Simulation summary

Compound & Space group & Case & Functional & Energy relative to the unstrained cell [meV/atom] & Mean in-plane stress, positive in tension [GPa] \\
\hline
WMoIr₂Co₄ & #38 & ε_biax = +0.5% in the (001) plane & MACE-MPA-0 (machine-learned potential) & 1.119 & 2.786 \\